Q: What does r2SCAN-D4//PBE0-D3(BJ) give for the gas-phase reaction Cr(acac)3 → Cr(acac)2 + acac (acac: acetylacetonato) (remark: not checked against measurements)?
A: The bond dissociation enthalpy at 298 K is 347.5 kJ/mol.

Q: What does RPBE on rev-vdW-DF2 geometries give for one K atom on a perfect, vacancy-free 1H-TaS<sub>2</sub> ML sheet (freestanding) (remark: the same calculation in r2SCAN+rVV10 missed its lab check)?
A: The binding energy (at its deepest site, against the free atom, positive if bound) is 3.00 eV and the energy relative to the free atom (at the transition state for passing through) is 5.19 eV.

Q: What does HSE06 ΔSCF on r2SCAN geometries give for a Ga atom (with a share of the trapped electrons; neighbours O at 1.92, 1.92 and 1.96 Å; nearest metal Zn at 2.51 Å; 1.74 Å from the defect) at an O vacancy (charge 0; the missing O was bonded to 1 In, 2 Ga and 1 Zn; nearest metals Zn at 1.5 Å, Ga at 1.7 Å, Ga at 2.3 Å, In at 2.4 Å and Ga at 3.7 Å) in amorphous InGaZnO4 of low density (5.53 g/cm³) (remark: not checked against measurements; a learned potential made the glass)?
A: The core-level Ga 2p binding-energy shift (relative to its element's mean in the defect-free film) is -0.27 eV.

Q: What does ωB97X-D3(BJ) give for gaseous CF3OH⁺ (doublet, cation of: trifluoromethanol)?
A: The shortest C-F bond length is 1.270 Å, the longest C-F bond length is 1.283 Å, the C-O distance is 1.642 Å and the O-H distance is 0.998 Å.

Task: estimate the r2SCAN+rVV10 result for hexafluorobutadiene adsorbed on bare CoSi2(111), ending in a Si-Co-Si trilayer (not dissociated, surface concentration 0.91E14 cm-2) (remark: at best metastable, as a reacted form is lower in r2SCAN+rVV10).
Answer: shortest bond from adsorbate C to surface Si 1.99 Å, largest change in C-C bond length on adsorption 0.170 Å and largest change in C-F bond length on adsorption 0.057 Å

Task: estimate the binary-encounter-Bethe (BEB) theory on Hartree-Fock orbitals with an ωB97M-V threshold result for gaseous SiHClI2 (name: chlorodiiodosilane) (remark: not checked against measurements).
Answer: total electron-impact ionization cross section at 10 eV 0.0644 Å², total electron-impact ionization cross section at 12 eV 1.09 Å², total electron-impact ionization cross section at 15 eV 3.71 Å², total electron-impact ionization cross section at 20 eV 7.94 Å², total electron-impact ionization cross section at 30 eV 12.9 Å² and total electron-impact ionization cross section at 50 eV 16.0 Å²

Q: What does RPBE give for interstitial C at the Σ9 (221)[1-10] symmetric tilt grain boundary in CsCl-type RuAl (one solute atom per 0.80 nm²) (remark: not checked against measurements)?
A: The Rice-Wang change in the work of separation per solute atom (negative if embrittling) (solute left where the cleavage finds it) is -0.62 eV.

Q: What does HSE give for wurtzite Zn0.67Mg0.33O with Zr on 2.08% of the cation sites and compensating vacancies on 2.08% of the cation sites (stress-free, one quasi-random Zn30Mg16ZrO48 cell) (remark: the same calculation in r2SCAN+rVV10 missed its lab check)?
A: The optical permittivity perpendicular to c is 3.32 and the optical permittivity along c is 3.38.

Q: What does rev-vdW-DF2 on r2SCAN+rVV10 geometries give for Sb single atom + V_S(top) in free-standing 1T-HfS<sub>2</sub> monolayer (remark: the same calculation in r2SCAN+rVV10 missed its lab check; may not be converged)?
A: The binding energy (at its deepest site, against the free atom, positive if bound) is 3.11 eV, the energy relative to the free atom (at the transition state for passing through) is 0.98 eV, the energy relative to an adatom on the pristine sheet (at its deepest site) is -2.31 eV and the energy relative to an adatom on the pristine sheet (at the transition state for passing through) is 1.78 eV.

Q: What does PBE0-D3(BJ)//ωB97X-D3(BJ) give for gaseous AlCl2(NH2) (name: amidodichloroaluminium)?
A: The vertical ionization energy is 10.32 eV.

Task: estimate the r2SCAN+rVV10 result for a 6-atom Ru cluster on bare IrO2(110) (lowest heaped or upright form) (remark: the thin slab distorts).
Answer: shortest Ru-Ru distance within the cluster 2.24 Å, shortest distance to a surface O atom 2.02 Å, net Bader charge on the cluster 2.03 e, net Hirshfeld spin moment on the cluster 1.0 μB and adhesion energy against the free cluster frozen in this shape (positive if bound) 13.32 eV

Task: estimate the PBE0-D3(BJ) result for the gas-phase reaction Ru(PF3)5 → Ru(PF3)4 + PF3 (remark: this method missed its lab check).
Answer: bond dissociation enthalpy at 298 K 185.6 kJ/mol and reaction entropy at 298 K and 1 bar 192 J/(mol K)

Q: What does r2SCAN+rVV10 give for the etch step Cl2(g) → Cl (held as an anion, near the surface but with no covalent bond to it) + Cl (on a further Si and a further Si), with the surface's Si-Si parted (the first reaction of Cl2 near the Si-Si back bond of (*Si)2SiCl2; once the site has reacted with 1 HCl) on H-terminated Si(100)-(2×1), one H per dimer atom (A = 1.18 nm² per surface cell) (remark: not checked against measurements)?
A: The adsorption energy before reaction (negative if bound) is -0.28 eV and the reaction energy (from the separated reactants to the product) is -1.38 eV.

Task: estimate the HSE06-D3(BJ)//r2SCAN+rVV10 result for the reaction AsH2C(CH3)3(g) → AsHC(CH3)3* + H* (dissociative adsorption; AsHC(CH3)3 goes to the Ga atom and H to the As atom) at a threefold atom at the trench's edge and the dimer atom that it bears (bare Ga and bare As) on clean GaAs(001)-β2(2×4) (lateral cell area of 2.55 nm²) (remark: not checked against measurements).
Answer: adsorption energy before reaction (negative if bound) -1.44 eV and reaction energy (from the separated reactants to the product) -1.17 eV

Q: What does a mean-field microkinetic model on r2SCAN+rVV10//rev-vdW-DF2 (worse than guessing on published processes) give for thermal ALD growth of CoAl (Co(CO)<sub>3</sub>(NO) → Al(N(CH<sub>3</sub>)<sub>2</sub>)3 → H<sub>2</sub>) on CoAl(110) with mixed Al/Co termination (doses: 10 Pa for 2 s then 100 Pa for 10 s then 100 Pa for 10 s, with 5 s purges) (remark: this model missed its lab check; growth from the precursor alone may be false; the model has no sink for the precursor's carbon, so any that stays limits growth; saturation is unsure, as dense layers rebuild the surface; the slab's lower magnetic state isn't used; self-limited growth, off the film's composition, with solid Al2O3 favoured)?
A: The net Al growth per cycle (400 °C) is 0.00 atoms/nm² and the net Co growth per cycle (400 °C) is 1.1 atoms/nm².

Task: estimate the ωB97X-D3(BJ) result for the gas-phase abstraction Ru(EtCp)(dmpd) + CH3 → Ru(cyclo[C(CHCH3)CHCHCHCH])(dmpd) + CH4 (dmpd: 2,4-dimethylpentadienyl).
Answer: reaction entropy at 298 K and 1 bar 8.9 J/(mol K) and zero-point contribution to the reaction enthalpy 1.4 kJ/mol

Q: What does ωB97X-D3(BJ) give for gaseous ZnCl(O2CH)⁺ (doublet, rearranged, cation of: chloro(formato)zinc)?
A: The Zn-Cl distance is 2.043 Å and the shortest Zn-O distance is 1.889 Å.

Q: What does PBEsol (partly with r2SCAN force constants) + T-matrix and Boltzmann transport give for a substitutional scandium atom (Sc<sub>C</sub>) in cubic C (space group Fd-3m, cubic) (+1 charge state, 1 × 10²⁰ defects per cm³, excluding phonon scattering by free carriers) (remark: the same calculation in r2SCAN missed its lab check on dopants that give free carriers; rough, as its electronic state depends on the k-points; rough, as it relaxed to another structure than r2SCAN's; that move may be an artifact of one k-point; rough, as its distortion may be an artifact of one k-point)?
A: The reduction of the lattice thermal conductivity at 300 K is 80 % and the added thermal resistivity at 300 K is 1.8 m K/kW.

Q: What does B3LYP-D4/C-PCM give for the second transition state in the aqueous oxidation of the Si-Sn bond of SiH2(OH)-SnH3 (a cluster model of SiGeSn) by peracetic acid (3 further explicit waters, etchant at 1 mol/L, multistep oxidation; at this point: Sn-O forms, Si-Sn breaks, O-O breaks and H transfer)?
A: The Si-Sn distance (bond to the leaving group) is 2.642 Å and the magnitude of the imaginary frequency is 337 cm-1.

Task: estimate the ωB97M-V//ωB97X-D3(BJ) result for the homogeneous gas reaction in which RhCl(CO)<sub>2</sub> oxidatively adds CH<sub>4</sub> to afford RhH(CH<sub>3</sub>)Cl(CO)<sub>2</sub> (remark: this method missed its lab check on activation energies).
Answer: activation enthalpy at 298 K (from separated reactants, singlet path) 61.3 kJ/mol

Task: estimate the RPBE//r2SCAN+rVV10 result for a neutral O atom on N's site in clean GaN(10-10) under −3.0% biaxial strain (lateral cell area of 1.24 nm²) (remark: r2SCAN+rVV10 missed its lab check; the dopant has lost some of that site's bonds; the reference has a trapped carrier, so it depends on that one's depth).
Answer: segregation energy from the sixth atomic layer to the third atomic layer (negative if favourable) -0.64 eV

Task: estimate the r²SCAN result for boron-site chromium (Cr<sub>B</sub>) in zinc-blende BP (space group F-43m, cubic) (neutral defect with 3 unpaired electrons) (remark: rough, as its electronic state depends on the k-points).
Answer: distance from Cr to P (the nearest P) 2.19 Å, stretching force constant between Cr and P (the nearest P) 15.4 eV/Å², distance from Cr to P (the 2nd to 4th nearest P) 2.21 Å and stretching force constant between Cr and P (the 2nd to 4th nearest P) 13.8 eV/Å²

Q: What does HSE06 at r2SCAN's lattice give for a defect pair of fluorine in an interstitial position and gallium-site aluminum (F<sub>i</sub>–Al<sub>Ga</sub>) in GaN (charge +1, Cs symmetry, local vibrational mode: the highest of 7)?
A: The harmonic wavenumber is 784 cm-1.

Q: What does optB88-vdW on rev-vdW-DF2 geometries give for an ordered monolayer of the phosphonic acid C10H6F17O3P (R-PO(OH)2 → RPO3* + H2, R = 1H,1H,2H,2H-perfluorodecyl) on bare Cu(100) (2.63 molecules per nm², 1 per cell) (remark: this kind of calculation missed its lab check; such changes were mostly too negative; noisy by about 0.05 eV)?
A: The change in work function on coating is 1.63 eV.